Calculated properties

VMn3Pd12 (No. 123)
functional: DFT (r2SCAN)
C11: 216 GPa
C12: 147 GPa
C13: 138 GPa
C33: 208 GPa
C44: 90.6 GPa
C66: 96.5 GPa